DFT results

formula & case & method & remark & result \\
\hline
the reaction Ru(Me-amd)2(CO)2* → Ru(CH3NC(CH3)NCH2)(Me-amd)(CO)2* + H* on Ru(0001) precovered with 5.0 CH3 per nm² & 1.59 nm² cell, Me-amd: N,N'-dimethylacetamidinate & harmonic transition-state theory on RPBE//rev-vdW-DF2 & may be too fast, as any rise to the separated fragments isn't counted; the reactant is unbound in this method, so this means little & log10 of the forward rate constant in s⁻¹ (200 °C) 9.3; log10 of the forward rate constant in s⁻¹ (300 °C) 10.1; log10 of the forward rate constant in s⁻¹ (400 °C) 10.6 \\
the reaction Mo((CH3)3CN)2(N(CH3)2)2* → Mo(CH3C(CH2)(CH3)N)((CH3)3CN)(N(CH3)2)2* + H* on Mo(110) precovered with 5.7 CH3 per nm² & 1.75 nm² cell & harmonic transition-state theory on RPBE//rev-vdW-DF2 & getting through the layer probably has a higher barrier; may be too fast, as any rise to the separated fragments isn't counted; the reactant is unbound in this method, so this means little & log10 of the forward rate constant in s⁻¹ (200 °C) -45.0; log10 of the forward rate constant in s⁻¹ (300 °C) -36.2; log10 of the forward rate constant in s⁻¹ (400 °C) -30.0 \\
reaction Ir(CH2CHCHCH2)(Cp)* → Ir(CH2CHCCH2)(Cp)* + H* on Ir(211) precovered with 1.6 (Cp) per nm² & lateral cell area: 1.82 nm² & harmonic transition-state theory on optB88-vdW//rev-vdW-DF2 & the same calculation in rev-vdW-DF2 missed its lab check on clean surfaces' barriers; may be too fast, as any rise to the separated fragments isn't counted & log10 of the forward rate constant in s⁻¹ (200 °C) 3.8; log10 of the forward rate constant in s⁻¹ (300 °C) 5.4; log10 of the forward rate constant in s⁻¹ (400 °C) 6.5; log10 of the reaction probability per collision from the gas (300 °C, if the layer doesn't block it) 0.0 \\
the reaction SiH3SiHSiH3* → SiH3SiH* + SiH3* on Sc/Si-terminated ScSi(010) (axes c < a < b) & - & harmonic transition-state theory on optB88-vdW//rev-vdW-DF2 & the same calculation in rev-vdW-DF2 missed its lab check on barriers & log10 of the forward rate constant in s⁻¹ (200 °C) 8.4; log10 of the forward rate constant in s⁻¹ (300 °C) 9.1; log10 of the forward rate constant in s⁻¹ (400 °C) 9.5; log10 of the backward rate constant in s⁻¹ (300 °C, per site at unit coverages) 4.1 \\
reaction AlH3(N(CH3)3)* → AlH2(N(CH3)3)* + H* on Al-terminated γ-TiAl(110) precovered with 8.8 Cl per nm² & lateral cell area: 1.37 nm² & harmonic transition-state theory on rev-vdW-DF2 & this method missed its lab check on clean surfaces' barriers; the surface itself rearranges; the layer rearranges into a lower form than its reference; an adsorbed state may be short-lived; it may split as it lands; the layer has a lower arrangement that the search missed; counts from the reactant's rearranged layer; the search may have missed a lower arrangement of the layer; may include a further rebuilding of the surface; the layer is metastable; no saddle, as the path falls straight to the products; may be too fast, as any rise to the separated fragments isn't counted & log10 of the forward rate constant in s⁻¹ (200 °C) 9.5; log10 of the forward rate constant in s⁻¹ (300 °C) 9.9; log10 of the forward rate constant in s⁻¹ (400 °C) 10.2 \\
cyclo[C(C)CHCHCHCH]* → CHCHCHCHCC* on Rh(100) & - & harmonic transition-state theory on optB88-vdW//rev-vdW-DF2 & the same calculation in rev-vdW-DF2 missed its lab check on barriers & log10 of the forward rate constant in s⁻¹ (200 °C) 4.6; log10 of the forward rate constant in s⁻¹ (300 °C) 6.1; log10 of the forward rate constant in s⁻¹ (400 °C) 7.1; log10 of the backward rate constant in s⁻¹ (300 °C) 6.9 \\
reaction Al(C₂H₅)₂* → Al(C₂H₅)* + C₂H₅* on Al/Cu-terminated θ-CuAl₂(101) & - & harmonic transition-state theory on optB88-vdW//rev-vdW-DF2 & the same calculation in rev-vdW-DF2 missed its lab check on barriers & log10 of the forward rate constant in s⁻¹ (200 °C) 7.0; log10 of the forward rate constant in s⁻¹ (300 °C) 7.9; log10 of the forward rate constant in s⁻¹ (400 °C) 8.5; log10 of the backward rate constant in s⁻¹ (300 °C, per site at unit coverages) 7.8 \\
SiCl₃–H bond-breaking step SiHCl₃* → SiCl₃* + H* on Si-terminated t-MoSi₂(112) with 8.1 CO nm⁻² preadsorbed & lateral cell area: 1.24 nm² & harmonic transition-state theory on rev-vdW-DF2 & this method missed its lab check on clean surfaces' barriers; the surface itself rearranges; the layer rearranges into a lower form than its reference; an adsorbed state may be short-lived; the layer has a lower arrangement that the search missed; counts from the reactant's rearranged layer; the top may be too high, as its layer is in a higher form than the reactant's; may include a further rebuilding of the surface; only an estimate, as no saddle converged; may be too fast, as any rise to the separated fragments isn't counted & log10 of the forward rate constant in s⁻¹ (200 °C) 5.3; log10 of the forward rate constant in s⁻¹ (300 °C) 6.4; log10 of the forward rate constant in s⁻¹ (400 °C) 7.2 \\
reaction Ni(iPr-dad)2* → Ni(iPr-dad)* + iPr-dad* on Ni/Si-terminated NiSi(010) (axes b < a < c) & iPr-dad: 1,4-diisopropyl-1,4-diazabutadiene & harmonic transition-state theory on r2SCAN+rVV10//rev-vdW-DF2 & the same calculation in rev-vdW-DF2 missed its lab check on barriers; the surface itself rearranges; the barrier may be far too high, as the path may not begin at the reactant's lowest pose; the saddle is mainly another motion than the bond's breaking & log10 of the forward rate constant in s⁻¹ (200 °C) 6.4; log10 of the forward rate constant in s⁻¹ (300 °C) 7.7; log10 of the forward rate constant in s⁻¹ (400 °C) 8.5; log10 of the backward rate constant in s⁻¹ (300 °C, per site at unit coverages) -18.4; log10 of the reaction probability per collision from the gas (300 °C) 0.0 \\
reaction (Cp)* → cyclo[CCHCHCHCH]* + H* on Si/Ti-terminated C54-TiSi2(131) (axes a < b < c) & - & harmonic transition-state theory on r2SCAN+rVV10//rev-vdW-DF2 & the same calculation in rev-vdW-DF2 missed its lab check on barriers & log10 of the forward rate constant in s⁻¹ (200 °C) -2.1; log10 of the forward rate constant in s⁻¹ (300 °C) 0.5; log10 of the forward rate constant in s⁻¹ (400 °C) 2.3; log10 of the backward rate constant in s⁻¹ (300 °C, per site at unit coverages) 1.2 \\
reaction Zr(CH3CH(CH2)CH3)Cp2Cl* + H* → ZrCp2Cl* + CH3CH(CH3)CH3* on Al-terminated D023-ZrAl3(110) & - & harmonic transition-state theory on optB88-vdW//rev-vdW-DF2 & the same calculation in rev-vdW-DF2 missed its lab check on barriers; the saddle is only one stage's, and another may be higher; DFT didn't follow the whole path & log10 of the forward rate constant in s⁻¹ (200 °C, per site at unit coverages) -1.5; log10 of the forward rate constant in s⁻¹ (300 °C, per site at unit coverages) 1.0; log10 of the forward rate constant in s⁻¹ (400 °C, per site at unit coverages) 2.8; log10 of the backward rate constant in s⁻¹ (300 °C, per site at unit coverages) -7.5 \\
Hf(NH₃)Br₂(ads) → Hf(NH₃)Br(ads) + Br(ads) on HfN(100) with mixed Hf/N termination & - & harmonic transition-state theory on rev-vdW-DF2 & this method missed its lab check on barriers & log10 of the forward rate constant in s⁻¹ (200 °C) 5.2; log10 of the forward rate constant in s⁻¹ (300 °C) 6.5; log10 of the forward rate constant in s⁻¹ (400 °C) 7.4 \\
Si₃H₈(a) → SiH₃SiHSiH₃(a) + H(a) on Si-terminated Mo₃Si(110) predosed to a coverage of 5.9 I atoms/nm² & lateral cell area: 1.35 nm² & harmonic transition-state theory on r2SCAN+rVV10//rev-vdW-DF2 & the same calculation in rev-vdW-DF2 missed its lab check on clean surfaces' barriers; it may split as it lands; the layer rearranges into a higher form than its reference, and a lower one may exist & log10 of the forward rate constant in s⁻¹ (200 °C) -1.1; log10 of the forward rate constant in s⁻¹ (300 °C) 0.9; log10 of the forward rate constant in s⁻¹ (400 °C) 2.2 \\
reaction H2* → 2 H* on Ni-terminated δ-Ni2Si(100) (axes b < a < c) precovered with 5.7 Cl per nm² & lateral cell area: 1.05 nm² & harmonic transition-state theory on r2SCAN+rVV10//rev-vdW-DF2 & the same calculation in rev-vdW-DF2 missed its lab check on clean surfaces' barriers; the barrier may be too high, as the path starts above the reactants' lowest state & log10 of the forward rate constant in s⁻¹ (200 °C) 9.0; log10 of the forward rate constant in s⁻¹ (300 °C) 9.7; log10 of the forward rate constant in s⁻¹ (400 °C) 10.1; log10 of the backward rate constant in s⁻¹ (300 °C, per site at unit coverages) 9.3; log10 of the reaction probability per collision from the gas (300 °C, if the layer doesn't block it) 0.0 \\
the reaction CHCHCH* → C2H2* + CH* on Co(0001) & - & harmonic transition-state theory on RPBE//rev-vdW-DF2 & the saddle has no imaginary mode on a rigid slab; DFT didn't follow the whole path & log10 of the forward rate constant in s⁻¹ (200 °C) 5.6; log10 of the forward rate constant in s⁻¹ (300 °C) 6.9; log10 of the forward rate constant in s⁻¹ (400 °C) 7.9; log10 of the backward rate constant in s⁻¹ (300 °C, per site at unit coverages) 4.2 \\
Al(CH₂CHCH₂)(ads) → Al(ads) + CH₂CHCH₂(ads) on NiAl(100), Al termination & - & harmonic transition-state theory on r2SCAN+rVV10//rev-vdW-DF2 & the same calculation in rev-vdW-DF2 missed its lab check on barriers; the saddle has no imaginary mode on a rigid slab; the barrier may be too low, as DFT didn't follow the whole path & log10 of the forward rate constant in s⁻¹ (200 °C) 9.1; log10 of the forward rate constant in s⁻¹ (300 °C) 9.9; log10 of the forward rate constant in s⁻¹ (400 °C) 10.5; log10 of the backward rate constant in s⁻¹ (300 °C, per site at unit coverages) 2.8 \\